Computed values

cubic Na6O(SeO4)2 in Fm-3m, no. 225 by HSE06 => calculated band gap 3.3 eV
triclinic ZnInGaTeSe3 in P1, no. 1 by HSE06 => calculated band gap 2.0 eV
monoclinic K4Cm2(CO3)3F4 in C2, no. 5 by HSE06 => calculated band gap 6.1 eV
trigonal CuMgF6 in P312, no. 149 by HSE06 => calculated band gap 1.7 eV